Computed values

Mg₂OsH₆ (No. 225), substitutional Li on the Mg site, 1 in 16
functional: r2SCAN
a-axis length: 6.640 Å
⟨d_NN⟩ (dopant site, 12-fold coordination): 2.333 Å
lattice volume change on a per-atom basis: 0.309 %